First-principles data

When Rb₂ReO₂F₄ (No. 36) is calculated with r²SCAN, the electrons per atom (filled shells, F 2p) is 5.6 and the band centre from the valence band top (filled shells, F 2p) is -5.21 eV.
When Ba₂AuTe₃ (No. 63) is calculated with r²SCAN+rVV10, the interband ε2 (3 eV) is 8.2 and the interband ε2 (5 eV) is 6.8.
When Ca(BF₄)₃ (No. 176) is calculated with r²SCAN, the states at the Fermi level is 0.70 per eV per atom.
We ran r²SCAN on PtAg4Au (C2/m) and found that its shear modulus is 36.2 GPa, its Young's modulus is 99.6 GPa, its Poisson ratio is 0.38, its density is 13.5 g/cm³, its hydrostatic bulk modulus is 133 GPa and its universal anisotropy index is 1.3.
We ran r²SCAN+rVV10 on Cs₂La₄Cu₄S₉ (No. 12) and found that its electron density of states mass is 1.4 m_e, its effective density of conduction states at 300 K is 4.2e+19 per cm³, its distance to the next conduction band is 1.06 eV, its hole mass is 1.7 m_e, its hole density of states mass is 2.1 m_e and its effective density of valence states at 300 K is 7.5e+19 per cm³.
When Rb₂Th(SH)₂S₂ (No. 12) is calculated with r²SCAN+rVV10, the hole mass (along b) is 0.80 m_e, the hole mass (at 4° from a) is 5.0 m_e and the hole mass (at 4° from the normal to the ab plane) is 27 m_e.
We ran r²SCAN on NaZn₁₃ (No. 226) and found that its states at the Fermi level is 0.11 per eV per atom.
When La5Ru3Ga2 (I213) is calculated with r²SCAN, the permittivity at 633 nm (ε1) is 6.1 and the permittivity at 633 nm (ε2) is 26.
When Ca2AuGa12 (P4/mmm) is calculated with r²SCAN, the resistivity times mean free path along worst axis is 109 ×10⁻¹⁶ Ω m².
We ran r²SCAN on VRuIrPt (Pmmm) and found that its interband ε2 (3 eV) is 27 and its interband ε2 (5 eV) is 7.3.
When ScRu₂Al (No. 44) is calculated with r²SCAN, the volume is 15 Å³/atom.
We ran r²SCAN+U+rVV10 on nissonite (Cu₂Mg₂(PO₄)₂(OH)₂·5H₂O) and found that its mean Bader basin volume (Cu) is 10.0 Å³, its mean Bader basin volume (Mg) is 4.6 Å³, its mean Bader basin volume (H) is 1.7 Å³, its mean Bader basin volume (P) is 2.8 Å³ and its mean Bader basin volume (O) is 15.4 Å³.